Task: estimate the PBE result for SnSiP2 (space group P3m1).
Answer: lowest optical phonon frequency at Γ (imaginary shown as negative) 70.96 cm^-1

Task: estimate the PET-OMat-S (machine-learned potential) result for Ti3HfCN3 (space group Amm2).
Answer: mean atomic volume 10 Å³/atom